First-principles data

V2Cr3 [I4/mmm] / HSE06 / volume: 12 Å³/atom
TaZrN2 [P-62m] / PET-OMAD-S (machine-learned potential) / shear modulus (Hill average): 163.6 GPa / Young's modulus (Hill average): 409.1 GPa / elastic constant C11: 485.1 GPa / elastic constant C12: 146.2 GPa / elastic constant C13: 144.1 GPa / elastic constant C33: 634.0 GPa